At the r²SCAN+SOC level, Ta2NbW3Mo6 in Immm (remark: doubtful: it includes the strain energy of another functional's geometry) shows a heat of formation of -0.13 eV per atom.
At the r²SCAN+SOC level, Ag13 In2 in P-1, triclinic shows a heat of formation of -0.03 eV per atom.
At the r²SCAN-L level, a neutral vacant P site (site 3 of 3) in In4 N1 P3 in P3m1, trigonal (32-atom cell, from the pure elements) (remark: doubtful) shows a defect formation energy of 2.10 eV.
At the HSE06 level, a Sb-on-Pt substitution in Pt1 Te2 in P-3m1, trigonal (1 in 9) (remark: doubtful) shows a substitutional energy of 1.91 eV.
According to SG4, the Li1 O4 Rb1 W1 (100) surface in I-4, tetragonal (5.8 Å film) (remark: doubtful: it includes the strain energy of another functional's geometry) has a surface energy of 0.20 J m⁻².
At the PBEsol level, the (100) surface of Na2Fe2OSe2 in I4/mmm (4.0 Å film) shows a magnetization M of 1.13 μB/atom.
At the PBEsol level, the (110) surface of TaNbCrFe in P4mm (4.3 Å film) shows a surface energy of 2.72 J m⁻².
At the PBEsol level, the (101) surface of BaCa in P4/nmm (8.3 Å film) shows a density of electronic states g(E) within roughly 0.2 eV on either side of the Fermi level of 1.669 states/eV per atom.
According to LDA, a Bi-on-Te substitution (site 3 of 3) in Ga2 In4 Se3 Te3 in P3m1, trigonal (1 in 9) (remark: doubtful: it includes the strain energy of another functional's geometry) has a substitutional energy of 1.24 eV.
At the HSE06+D3 level, a two-dimensional crystal of Pt2 S2 Se4 Zr1 in Cm, monoclinic (2 layers) shows a cleaving energy of 0.31 J m⁻².
According to HSE06, MnZnGa4O8 in F-43m has a mean atomic volume of 10.6 Å3/atom.
At the r²SCAN+rVV10 level, β-SeO2 in Pmc21 shows a calculated max. energy gap near E_F of 4.186 eV and a calculated E_gap (HOMO-LUMO) of 4.186 eV.
At the PBEsol level, a neutral vacant O site (site 1 of 5) in O10 Te2 V2 Zn1 in P-1, triclinic (30-atom cell) (remark: doubtful: differences from other cells or methods may come from unequal k-meshes, smearings or other settings) shows a maximum local spin moment of 0.616 μ_B.
At the PBEsol level, a Zn-on-Au substitution (next to 5 Au, 4 Sc and 1 V) in Au4 Sc1 V1 in P4/mmm, tetragonal (1 in 16) shows a density of electronic states g(E) within roughly 0.4 eV on either side of the Fermi level of 0.576 states/eV per atom, a spin polarization near E_F of 48.14 %, a total magnetic moment per cell of 5.888 μ_B and a maximum local spin moment of 1.624 μ_B.
At the HSE06 level, the Eu1 P1 Pd1 (11-20) surface in P6_3/mmc, hexagonal (4.1 Å film) shows a work function Φ of 3.61 eV.
At the TASK level, an As-on-O substitution (site 2 of 2) in LiC2HO2 in P-1, triclinic (1 in 16) shows a total magnetic moment per cell of 0.999 μ_B and a maximum local spin moment of 0.497 μ_B.
At the HSE06 level, a neutral vacant vanadium site (site 1 of 4) in Ta3 Ti1 V8 in P3m1, trigonal (36-atom cell, from the pure elements) (remark: doubtful: it includes the strain energy of another functional's geometry) shows a defect formation energy of 2.85 eV.
At the PBEsol level, a neutral vacant N site in Au1 In1 N2 Ti4 in P-6m2, hexagonal (32-atom cell, from the pure elements) shows a defect formation energy of 4.84 eV.
At the HSE06 level, the Au1 La1 Pd1 Sn2 (010) surface in P2_1/m, monoclinic (4.6 Å film) (remark: doubtful: it includes the strain energy of another functional's geometry) shows a surface energy of 0.93 J m⁻².
According to DD-PBE0, the neutral H self-interstitial in Ba2 H1 N1 in R3m, rhombohedral (28-atom cell) (remark: doubtful) has a total magnetic moment per cell of 0.250 μ_B and a maximum local spin moment of 0.006 μ_B.
At the PBEsol level, Ag substituting for Pd in MnFe5PtPd in Amm2 (1 in 4) (remark: doubtful: it relaxed to a cell whose proportions differ from the given one's by over 8%) shows a substitutional energy of 1.13 eV.
According to BLYP, Cu1 Mo1 in P4/mmm, tetragonal has a density of electronic states g(E) within roughly 0.2 eV on either side of the Fermi level of 0.691 states/eV per atom and an average v_F of 5.754 10⁵ m/s.
According to r²SCAN+rVV10, a neutral vacant O site in Br1 Cl2 O1 Ta1 in C2/m, monoclinic (30-atom cell, from the pure elements) has a defect formation energy of 6.41 eV.
At the HSE06 level, Sc2 Se1 in Pnma, orthorhombic shows a density of electronic states g(E) within roughly 0.4 eV on either side of the Fermi level of 0.626 states/eV per atom.